Relaxed structures from a DFT study of Zn on Hf's site near the interface of amorphous HfO2 on amorphous InGaZn4O7

They can include metastable forms and reference structures, such as a clean host or a free molecule. Learned potentials proposed many of the starting structures, and made any amorphous part.

A periodic cell (Ga11Hf39In11O157Zn45, charge -1, net moment 1 μB), relaxed in r2SCAN:
263
Lattice="11 0 0 0 11 0 0 0 26.5684" pbc="T T T"
O 10.861 7.035 0.583
Zn 2.516 8.437 0.72
In 1.532 2.562 0.824
O 9.728 9.492 0.943
O 6.667 8.924 0.973
O 6.143 5.598 1.126
O 2.563 6.543 1.099
Zn 0.052 10.898 1.059
Zn 7.401 7.126 1.166
O 1.823 10.097 1.288
O 1.144 4.452 1.428
Zn 4.505 6.623 1.384
Zn 5.854 1.778 1.482
O 5.12 10.942 1.469
In 7.945 10.479 1.563
O 10.849 1.631 2.01
Zn 3.288 0.05 2.138
O 7.788 1.446 2.207
Zn 10.195 7.93 2.229
O 2.638 1.896 2.47
O 5.342 3.263 2.578
O 8.782 4.137 2.638
Zn 5.491 9.236 2.647
Zn 6.784 4.488 2.674
Ga 9.257 2.388 2.752
Zn 1.707 5.718 2.759
O 8.43 7.267 2.808
O 4.679 7.594 3.019
O 0.131 6.56 3.592
O 7.117 10.009 3.599
Zn 1.001 1.774 3.67
In 3.724 3.231 3.829
O 3.22 5.324 3.913
O 10.312 9.177 3.942
O 4.061 10.492 3.935
In 9.061 5.685 4.091
Zn 5.842 0.269 4.413
Zn 8.27 8.699 4.45
O 9.955 1.895 4.476
Ga 3.802 6.992 4.524
O 7.053 4.93 4.599
O 2.304 8.256 4.559
Zn 10.225 10.951 4.748
Ga 0.489 7.938 4.769
O 1.318 0.209 5.036
O 5.115 2.034 5.029
O 1.941 2.929 5.009
Ga 2.784 9.975 5.123
Zn 6.402 3.386 5.471
O 8.296 7.202 5.664
O 10.077 4.939 5.796
Zn 1.077 4.559 5.881
O 4.989 7.3 5.899
Zn 9.573 3.045 6.114
Zn 6.561 6.157 6.123
O 8.996 10.46 6.157
Ga 1.402 1.555 6.437
O 6.068 10.828 6.389
O 2.191 5.952 6.56
O 0.111 7.95 6.559
O 7.78 2.435 6.734
Zn 4.746 1.303 6.787
Zn 5.342 8.992 6.784
O 3.371 9.627 6.849
Ga 7.728 0.517 6.942
O 5.375 4.473 6.898
O 0.33 2.937 7.05
In 9.511 6.588 7.292
O 2.941 1.25 7.419
Zn 10.326 9.613 7.365
Zn 3.737 5.283 7.468
O 0.471 0.229 7.645
Zn 1.883 7.482 7.716
O 7.658 5.545 7.965
In 6.631 3.654 8.426
O 6.385 8.367 8.363
Ga 2.589 10.51 8.381
O 5.31 2.016 8.53
Zn 0.671 3.923 8.725
O 10.711 5.617 8.734
O 9.467 8.429 8.732
O 7.749 0.289 8.752
O 3.578 6.878 8.903
O 1.556 9.009 8.881
O 2.625 4.126 8.96
Zn 3.36 2.345 9.195
Ga 0.275 0.973 9.334
Zn 4.633 8.404 9.453
Zn 5.769 0.52 9.629
In 6.731 6.482 9.588
O 4.188 10.283 9.552
O 2.054 0.783 9.844
O 10.661 2.605 9.8
In 7.767 9.358 9.767
O 5.404 4.882 10.058
In 10.998 8.974 10.306
O 10.155 10.915 10.331
Zn 8.325 1.36 10.408
O 7.416 3.117 10.417
In 3.348 5.483 10.465
Ga 10.282 5.943 10.463
O 8.433 6.141 10.875
O 6.062 8.006 10.86
O 4.105 2.095 11.047
O 0.535 7.125 11.095
O 6.947 10.984 11.094
Zn 5.615 3.328 11.361
O 8.976 8.889 11.487
In 3.332 10.982 11.484
Zn 8.435 4.281 11.63
Zn 10.785 2.618 11.739
O 10.427 4.556 11.706
O 1.597 9.781 11.925
O 2.293 4.59 12.085
O 3.729 6.866 12.139
Zn 2.081 7.935 12.162
Zn 9.446 10.642 12.223
O 9.106 1.596 12.307
Zn 2.756 2.662 12.376
Zn 8.307 7.411 12.524
Ga 5.18 7.953 12.557
O 4.716 9.742 12.571
Zn 6.395 10.778 12.93
O 1.025 1.811 12.954
Zn 0.588 5.439 13.044
O 5.154 4.005 13.166
O 6.561 7.047 13.418
O 3.714 0.935 13.453
O 8.182 4.102 13.556
Zn 3.495 5.124 13.605
Zn 1.057 10.852 13.668
O 6.547 1.614 13.783
O 1.387 7.113 13.772
Ga 8.28 2.267 13.87
Zn 6.482 5.104 13.949
O 9.533 6.671 13.872
O 10.211 9.976 13.882
Zn 10.741 8.116 14.321
O 7.174 9.607 14.296
O 2.948 3.204 14.384
O 10.932 4.263 14.611
Zn 4.075 10.262 14.573
Hf 4.803 2.242 14.662
O 4.524 8.224 14.731
Hf 1.124 2.674 14.948
O 2.179 9.723 14.869
O 9.319 1.534 15.206
Hf 9.265 5.239 15.3
O 3.114 5.755 15.429
Hf 2.582 7.709 15.399
Hf 8.762 10.331 15.389
Hf 6.522 7.859 15.525
O 0.977 0.853 15.614
O 7.251 5.894 15.594
O 4.759 0.698 16.018
O 5.093 3.762 16.047
O 0.643 7.932 16.146
O 8.467 8.351 16.126
O 8.173 3.749 16.227
O 7.533 0.466 16.559
O 10.255 9.983 16.657
O 1.815 3.292 16.776
Hf 1.314 10.247 16.853
O 5.395 6.592 17.012
O 5.883 9.117 17.025
Hf 3.365 4.621 17.106
O 9.772 6.003 17.081
O 2.909 8.769 17.161
Hf 8.704 2.079 17.264
Hf 6.595 4.74 17.364
Hf 10.113 7.996 17.483
Hf 5.83 0.084 17.652
O 1.948 0.652 18.101
O 10.234 3.498 18.084
Hf 4.467 7.94 18.171
O 10.138 1.007 18.313
O 2.95 6.227 18.295
O 7.257 2.936 18.381
Hf 0.909 2.275 18.465
O 4.879 4.314 18.486
O 0.422 9.293 18.633
O 7.675 5.863 18.754
O 8.762 8.672 18.941
O 7.471 0.369 19.025
O 4.68 9.911 18.956
O 2.307 3.796 19.14
O 5.075 1.523 19.184
Hf 9.57 5.133 19.168
O 0.189 6.714 19.2
Hf 9.282 10.631 19.594
O 5.574 7.441 19.845
Hf 1.803 5.651 20.041
Hf 4.191 3.249 20.055
Hf 7.621 7.643 20.279
Hf 7.198 2.07 20.396
O 8.664 3.673 20.444
Hf 1.075 8.829 20.414
Hf 4.364 0.038 20.54
O 0.658 1.999 20.477
O 2.72 7.55 20.582
O 10.97 4.674 20.742
O 2.408 10.312 20.717
O 8.97 1.169 20.891
O 9.001 6.423 20.917
O 10.823 10.351 21.031
O 5.871 3.539 21.106
O 3.331 1.706 21.179
O 3.423 4.852 21.173
O 8.221 9.486 21.284
O 6.146 0.561 21.429
Hf 10.09 2.772 21.534
Hf 4.559 7.499 21.665
O 4.773 9.496 21.827
Hf 1.589 0.794 21.884
O 0.033 7.92 22.016
O 6.637 7.761 22.202
O 1.437 5.898 22.371
Hf 10.21 5.91 22.466
O 4.982 5.679 22.64
O 7.617 2.526 22.711
Hf 6.625 10.007 22.655
O 10.812 1.176 22.927
O 1.631 3.156 22.877
Hf 9.955 9.923 22.903
Hf 6.467 4.118 23.077
O 1.336 9.739 23.127
O 10.197 3.964 23.194
Hf 2.924 4.561 23.182
O 8.113 5.514 23.301
O 3.525 7.777 23.382
Hf 1.553 7.658 23.534
O 8.279 10.905 23.488
O 4.584 3.326 23.644
O 9.01 8.239 23.733
O 2.368 0.94 23.809
O 5.684 0.543 24.222
Hf 7.301 7.177 24.197
Hf 0.488 2.481 24.499
O 10.919 6.637 24.476
O 6.241 8.93 24.474
Hf 7.689 1.444 24.657
O 2.543 5.799 24.818
O 5.78 5.86 24.815
Hf 4.073 1.76 24.86
Zn 9.113 4.062 24.935
O 10.547 9.961 24.882
O 7.211 3.545 25.029
O 9.498 2.048 25.082
Zn 4.186 7.003 25.072
Hf 1.701 10.455 25.082
O 2.403 2.974 25.494
O 1.58 8.417 25.466
O 10.962 4.116 25.684
Hf 10.006 8.176 25.674
O 3.62 10.852 25.745
O 8.274 7.158 25.972
O 0.799 1.002 26.061
Hf 5.507 10.01 26.076
O 7.249 0.237 26.256
Zn 5.888 4.321 26.259
Hf 1.079 5.679 26.343
O 5.099 2.526 26.382
O 4.369 8.24 26.524

A periodic cell (Ga11Hf39In11O157Zn45), relaxed in HSE06:
263
Lattice="11 0 0 0 11 0 0 0 26.5684" pbc="T T T"
O 4.772 8.594 0.144
O 10.971 7.223 0.594
O 2.904 6.505 0.659
O 6.104 8.638 0.752
In 1.381 2.602 0.853
Zn 0.012 10.855 0.941
O 9.533 9.556 0.971
Zn 7.265 6.954 1.101
Zn 2.726 8.358 1.124
O 1.865 10.048 1.137
O 6.072 5.47 1.346
O 5.271 0 1.437
Zn 5.806 1.892 1.438
O 1.236 4.542 1.481
In 7.821 10.604 1.596
Zn 3.318 0.136 1.922
Zn 4.314 6.03 1.907
O 10.786 1.605 2.02
Zn 10.095 7.95 2.203
O 7.727 1.528 2.291
O 2.577 1.87 2.442
Zn 5.31 9.28 2.648
O 5.343 3.195 2.734
O 8.833 4.161 2.705
Zn 6.842 4.357 2.745
Ga 9.247 2.402 2.777
O 8.327 7.279 2.75
O 4.108 7.844 2.772
Zn 1.411 5.229 3.22
O 6.994 9.959 3.475
O 3.388 5.465 3.648
Zn 0.933 1.847 3.691
O 0.033 6.531 3.691
In 3.628 3.236 3.767
O 10.233 9.18 3.934
O 3.975 10.553 3.855
In 8.959 5.734 4.136
Zn 5.721 0.337 4.371
O 1.634 3.543 4.42
Zn 8.175 8.701 4.421
O 9.895 1.881 4.502
Ga 3.636 7.151 4.469
O 7.022 4.878 4.657
O 2.16 8.371 4.662
Zn 10.109 10.955 4.722
Ga 0.367 7.956 4.809
O 1.279 0.341 5.079
O 4.882 2.073 5.098
Ga 2.746 10.082 5.114
Zn 6.246 3.374 5.513
O 5.008 7.444 5.64
O 8.199 7.214 5.659
Zn 0.93 4.653 5.931
O 9.94 4.959 5.865
Zn 9.481 3.063 6.099
Zn 6.44 6.16 6.088
O 8.857 10.42 6.095
O 6.019 10.865 6.304
O 2.19 6 6.457
O 10.978 7.919 6.589
Ga 1.142 1.354 6.657
O 7.7 2.428 6.738
Zn 4.608 1.226 6.813
Zn 5.34 9.006 6.761
O 3.411 9.746 6.817
Ga 7.654 0.521 6.944
O 0.366 2.972 6.934
O 5.307 4.545 6.921
In 9.388 6.56 7.327
Zn 10.119 9.565 7.371
O 2.782 1.218 7.467
Zn 3.627 5.257 7.524
O 0.094 0.265 7.711
Zn 1.772 7.455 7.715
O 7.596 5.522 8.008
In 6.542 3.652 8.435
O 6.304 8.336 8.356
O 5.227 2 8.505
Ga 2.65 10.449 8.456
O 7.675 0.242 8.745
Zn 0.614 3.886 8.727
O 10.677 5.599 8.725
O 9.359 8.384 8.762
O 1.458 9.052 8.798
O 3.458 6.867 8.91
O 2.574 4.12 8.959
Zn 3.291 2.33 9.23
Ga 0.236 0.903 9.446
Zn 4.608 8.33 9.48
Zn 5.721 0.532 9.645
In 6.725 6.44 9.643
O 4.176 10.231 9.595
O 10.685 2.571 9.821
In 7.679 9.328 9.815
O 2.023 0.712 9.855
O 5.349 4.869 10.049
In 10.935 8.936 10.295
Zn 8.257 1.335 10.439
O 7.366 3.103 10.402
O 10.104 10.855 10.385
In 3.306 5.475 10.489
Ga 10.271 5.916 10.469
O 8.427 6.098 10.89
O 6.054 7.974 10.868
O 4.079 2.051 11.041
O 0.524 7.12 11.051
O 6.902 10.969 11.098
Zn 5.576 3.315 11.375
O 8.928 8.85 11.494
In 3.326 10.946 11.542
Zn 8.43 4.243 11.641
O 10.432 4.541 11.706
Zn 10.777 2.608 11.782
O 1.59 9.771 11.928
O 2.306 4.568 12.104
O 3.717 6.886 12.091
Zn 2.054 7.926 12.179
O 9.09 1.578 12.301
Zn 9.421 10.596 12.254
Zn 2.768 2.636 12.421
Zn 8.311 7.372 12.566
Ga 5.167 7.926 12.606
O 4.72 9.716 12.585
O 1.034 1.805 12.977
Zn 6.378 10.762 12.957
Zn 0.56 5.421 13.088
O 5.159 3.985 13.173
O 6.555 7.005 13.433
O 3.748 0.916 13.457
O 8.192 4.075 13.565
Zn 3.498 5.08 13.63
Zn 1.051 10.832 13.706
O 6.563 1.595 13.792
O 1.402 7.091 13.788
Ga 8.292 2.248 13.883
O 9.572 6.633 13.882
O 10.212 9.946 13.888
Zn 6.502 5.06 13.993
O 7.191 9.575 14.293
O 2.973 3.165 14.421
Zn 10.76 8.095 14.356
O 10.943 4.236 14.638
Zn 4.084 10.242 14.621
Hf 4.831 2.211 14.689
O 4.537 8.185 14.721
O 2.199 9.689 14.886
Hf 1.146 2.658 14.991
O 9.341 1.511 15.199
Hf 9.296 5.233 15.353
O 3.135 5.728 15.433
Hf 2.598 7.682 15.434
Hf 8.765 10.295 15.399
O 1.009 0.823 15.603
O 7.289 5.874 15.623
Hf 6.527 7.829 15.55
O 4.788 0.673 16.03
O 5.148 3.75 16.039
O 8.497 8.32 16.119
O 8.221 3.739 16.244
O 0.675 7.917 16.171
O 7.554 0.453 16.542
O 10.283 9.962 16.639
O 1.846 3.275 16.807
Hf 1.338 10.251 16.878
O 5.415 6.569 17.024
O 5.888 9.094 17.02
Hf 3.413 4.582 17.109
O 9.848 6 17.124
Hf 8.757 2.042 17.245
O 2.925 8.764 17.182
Hf 6.629 4.71 17.387
Hf 10.14 8.004 17.49
Hf 5.873 0.057 17.679
O 1.979 0.664 18.097
O 10.284 3.481 18.067
O 2.979 6.189 18.245
Hf 4.475 7.911 18.206
O 10.202 1.008 18.292
O 7.284 2.876 18.347
Hf 0.946 2.273 18.522
O 4.918 4.251 18.495
O 0.369 9.373 18.679
O 7.736 5.827 18.762
O 8.783 8.661 18.905
O 7.555 0.304 18.994
O 4.745 9.877 18.98
O 5.129 1.478 19.219
O 2.367 3.773 19.191
Hf 9.621 5.077 19.187
O 0.309 6.826 19.304
Hf 9.414 10.592 19.592
O 5.697 7.404 19.786
Hf 1.897 5.662 20.038
Hf 4.224 3.22 20.1
Hf 7.716 7.606 20.234
Hf 7.256 1.994 20.317
O 8.69 3.641 20.389
O 2.849 7.575 20.448
Hf 1.128 8.752 20.398
O 0.696 1.984 20.532
Hf 4.413 10.963 20.585
O 0.01 4.642 20.708
O 2.46 10.267 20.695
O 9.039 1.136 20.831
O 9.065 6.376 20.934
O 5.929 3.392 21.132
O 3.607 5.007 21.134
O 10.94 10.343 21.081
O 3.383 1.652 21.207
O 8.439 9.487 21.267
O 6.235 0.508 21.418
Hf 10.074 2.747 21.562
Hf 4.75 7.381 21.624
Hf 1.63 0.721 21.888
O 4.833 9.424 21.876
O 6.801 7.919 22.105
O 0.049 7.992 22.113
O 1.426 5.982 22.266
Hf 10.296 5.923 22.462
O 5.781 5.871 22.594
Hf 6.803 9.964 22.569
O 7.912 2.544 22.67
Hf 10.052 9.84 22.923
O 10.901 1.217 22.954
O 1.855 3.329 23.022
Hf 6.585 4.092 22.984
Hf 3.045 4.816 23.125
O 10.362 3.975 23.184
O 3.561 7.194 23.202
O 1.511 9.756 23.153
O 8.315 5.523 23.495
O 8.387 10.898 23.504
Hf 1.651 7.683 23.588
O 4.665 3.57 23.666
O 2.391 1.006 23.843
O 8.929 8.28 23.794
Hf 7.093 7.097 24.111
O 5.747 0.775 24.282
O 6.247 9.037 24.397
Hf 0.596 2.556 24.48
Hf 7.834 1.525 24.566
O 0.002 6.771 24.561
O 2.384 5.762 24.792
Hf 4.027 2.008 24.853
Zn 9.162 4.167 24.888
O 10.783 9.749 24.931
O 7.2 3.557 24.96
O 9.576 2.15 25.098
Hf 1.861 10.466 25.129
O 5.674 6.143 25.218
O 2.394 8.491 25.34
Zn 3.963 6.995 25.45
O 2.399 2.986 25.644
Hf 9.839 8.132 25.674
O 3.71 0.118 25.806
O 10.996 4.156 25.756
Hf 5.6 10.344 25.83
O 8.146 7.12 25.971
O 0.805 0.993 26.07
O 7.377 0.262 26.247
Zn 5.871 4.45 26.18
O 5.067 2.683 26.418
Hf 1.104 5.727 26.383

A periodic cell (Ga11Hf39In11O157Zn45), relaxed in HSE06:
263
Lattice="11 0 0 0 11 0 0 0 26.5684" pbc="T T T"
O 4.855 8.632 0.286
O 0.118 7.355 0.605
O 6.269 8.699 0.683
O 2.876 6.618 0.752
Zn 2.088 8.336 0.847
In 1.4 2.597 0.861
O 9.486 9.555 0.928
Zn 10.892 10.941 0.866
Zn 7.273 6.956 1.118
O 1.744 10.146 1.083
O 6.057 5.486 1.338
O 5.286 0.001 1.44
Zn 5.831 1.909 1.442
O 1.24 4.548 1.458
In 7.746 10.574 1.585
Zn 3.307 0.108 1.859
O 10.779 1.634 1.993
Zn 4.327 6.159 1.977
O 7.74 1.521 2.235
Zn 10.095 7.993 2.212
O 2.588 1.846 2.424
Zn 5.255 9.28 2.637
O 8.825 4.167 2.698
O 8.36 7.275 2.745
Ga 9.232 2.407 2.762
O 5.379 3.179 2.77
Zn 6.826 4.406 2.757
Zn 1.43 5.22 3.21
O 4.632 7.638 3.172
O 7.005 9.976 3.494
Zn 0.932 1.814 3.674
O 3.366 5.416 3.668
O 0.043 6.511 3.675
In 3.635 3.215 3.757
O 3.958 10.531 3.802
O 10.275 9.166 3.918
In 8.982 5.726 4.135
Zn 5.713 0.298 4.374
O 1.63 3.501 4.404
Zn 8.161 8.691 4.415
O 9.89 1.861 4.479
O 2.217 8.315 4.596
O 7.049 4.865 4.681
Ga 3.692 7.018 4.65
Zn 10.107 10.937 4.704
Ga 0.415 7.933 4.784
O 1.288 0.311 5.061
O 4.888 2.025 5.087
Ga 2.753 10.036 5.076
Zn 6.255 3.336 5.484
O 8.229 7.208 5.654
Zn 0.966 4.633 5.913
O 9.969 4.946 5.863
O 4.918 7.256 6.003
Zn 9.498 3.047 6.085
Zn 6.498 6.11 6.15
O 8.874 10.391 6.088
O 6.02 10.817 6.321
O 2.244 6.004 6.398
Ga 1.163 1.335 6.634
O 0.028 7.906 6.568
O 7.718 2.395 6.726
Zn 4.627 1.215 6.815
Zn 5.341 8.972 6.807
O 3.395 9.713 6.793
Ga 7.665 0.489 6.934
O 0.388 2.955 6.919
O 5.314 4.439 6.925
In 9.421 6.552 7.317
Zn 10.157 9.546 7.353
O 2.797 1.2 7.459
Zn 3.7 5.308 7.501
O 0.114 0.253 7.699
Zn 1.823 7.469 7.677
O 7.595 5.519 7.986
In 6.557 3.617 8.428
O 6.348 8.339 8.402
Ga 2.66 10.442 8.438
O 5.24 1.962 8.518
O 7.7 0.23 8.74
Zn 0.632 3.87 8.712
O 10.681 5.576 8.722
O 9.4 8.368 8.75
O 1.477 9.043 8.791
O 2.586 4.119 8.939
O 3.465 6.865 8.915
Zn 3.306 2.33 9.216
Ga 0.246 0.892 9.432
Zn 4.625 8.318 9.502
Zn 5.743 0.487 9.631
In 6.73 6.427 9.64
O 4.182 10.215 9.584
O 2.033 0.704 9.847
O 10.694 2.56 9.811
In 7.719 9.316 9.808
O 5.351 4.86 10.042
In 10.964 8.925 10.287
Zn 8.263 1.329 10.429
O 7.373 3.097 10.399
O 10.119 10.84 10.377
In 3.302 5.46 10.477
Ga 10.279 5.905 10.463
O 8.433 6.091 10.883
O 6.049 7.942 10.889
O 4.07 2.055 11.042
O 0.535 7.105 11.051
O 6.921 10.95 11.094
Zn 5.575 3.31 11.366
O 8.942 8.834 11.491
In 3.325 10.947 11.528
Zn 8.431 4.24 11.641
O 10.43 4.535 11.707
Zn 10.781 2.603 11.769
O 1.595 9.762 11.925
O 2.295 4.564 12.097
O 3.714 6.858 12.114
Zn 2.059 7.916 12.182
Zn 9.425 10.589 12.24
O 9.094 1.574 12.291
Zn 2.764 2.638 12.415
Zn 8.302 7.364 12.561
Ga 5.163 7.917 12.607
O 4.713 9.708 12.575
Zn 6.373 10.753 12.945
O 1.031 1.805 12.977
Zn 0.561 5.421 13.083
O 5.161 3.983 13.167
O 6.55 7.004 13.449
O 3.746 0.913 13.455
O 8.191 4.076 13.567
Zn 3.506 5.1 13.605
Zn 1.049 10.834 13.699
O 6.561 1.59 13.78
O 1.391 7.096 13.793
Ga 8.289 2.246 13.867
O 9.562 6.638 13.889
O 10.207 9.953 13.883
Zn 6.5 5.057 14
Zn 10.753 8.102 14.349
O 7.18 9.576 14.294
O 2.975 3.171 14.417
O 10.943 4.245 14.644
Zn 4.077 10.245 14.614
Hf 4.83 2.212 14.677
O 4.527 8.196 14.73
O 2.19 9.696 14.887
Hf 1.148 2.666 14.983
O 9.326 1.514 15.194
Hf 9.297 5.242 15.36
O 3.135 5.735 15.416
Hf 2.588 7.688 15.436
Hf 8.754 10.306 15.388
O 1.002 0.835 15.602
O 7.287 5.881 15.633
Hf 6.514 7.833 15.554
O 4.784 0.682 16.029
O 5.152 3.757 16.028
O 8.488 8.333 16.123
O 8.222 3.75 16.25
O 0.664 7.93 16.173
O 7.545 0.458 16.542
O 10.271 9.98 16.631
O 1.845 3.282 16.805
Hf 1.329 10.264 16.874
O 5.4 6.575 17.027
O 5.877 9.1 17.026
Hf 3.412 4.588 17.084
O 9.848 6.017 17.136
Hf 8.747 2.047 17.239
O 2.912 8.774 17.186
Hf 6.619 4.716 17.384
Hf 10.122 8.03 17.48
Hf 5.864 0.061 17.675
O 1.97 0.675 18.097
O 10.281 3.493 18.064
O 2.962 6.189 18.224
Hf 4.456 7.919 18.213
O 10.191 1.023 18.294
O 7.274 2.881 18.343
Hf 0.941 2.287 18.518
O 4.904 4.256 18.487
O 0.345 9.402 18.679
O 7.723 5.833 18.762
O 8.77 8.676 18.907
O 7.546 0.311 18.994
O 4.734 9.887 18.981
O 5.122 1.49 19.223
O 2.354 3.782 19.199
Hf 9.604 5.081 19.18
O 0.331 6.875 19.339
Hf 9.408 10.604 19.588
O 5.694 7.415 19.786
Hf 1.907 5.68 20.026
Hf 4.21 3.234 20.097
Hf 7.708 7.62 20.234
Hf 7.241 2.001 20.313
O 8.681 3.649 20.376
O 2.865 7.598 20.406
Hf 1.113 8.75 20.385
O 0.684 1.998 20.532
Hf 4.403 10.977 20.581
O 0.003 4.666 20.704
O 2.451 10.271 20.687
O 9.026 1.143 20.833
O 9.066 6.391 20.916
O 5.92 3.414 21.121
O 3.606 5.035 21.128
O 10.932 10.354 21.081
O 3.365 1.665 21.2
O 8.433 9.496 21.276
O 6.226 0.518 21.419
Hf 10.056 2.753 21.556
Hf 4.739 7.408 21.62
Hf 1.621 0.724 21.875
O 4.828 9.441 21.875
O 6.795 7.919 22.11
O 0.025 8.022 22.135
O 1.421 6.024 22.276
Hf 10.309 5.927 22.427
O 5.723 5.889 22.63
Hf 6.791 9.972 22.572
O 7.9 2.565 22.657
Hf 10.031 9.873 22.92
O 10.902 1.243 22.954
Hf 6.58 4.114 22.968
O 1.873 3.424 23.064
Hf 3.093 4.893 23.14
O 10.346 3.995 23.167
O 3.519 7.234 23.172
O 1.517 9.791 23.152
O 8.289 5.55 23.462
O 8.368 10.929 23.499
Hf 1.631 7.723 23.595
O 4.665 3.594 23.668
O 2.395 1.054 23.827
O 8.895 8.332 23.833
Hf 7.075 7.108 24.132
O 5.713 0.799 24.28
O 6.211 9.046 24.395
Hf 0.587 2.615 24.464
Hf 7.811 1.554 24.567
O 0.005 6.799 24.592
O 2.431 5.816 24.844
Hf 4.025 2.045 24.86
O 7.171 3.593 24.945
Zn 9.127 4.207 24.872
O 10.785 9.766 24.922
O 9.55 2.195 25.078
Hf 1.841 10.542 25.112
O 5.644 6.198 25.247
O 2.396 8.547 25.351
Zn 3.978 7.081 25.59
O 2.385 3.032 25.655
O 10.957 4.208 25.729
Hf 9.818 8.158 25.674
O 3.685 0.152 25.835
Hf 5.589 10.362 25.834
O 0.762 1.057 26.017
O 8.191 7.042 25.973
O 7.359 0.293 26.225
Zn 5.859 4.481 26.193
O 5.062 2.702 26.43
Hf 1.108 5.708 26.362
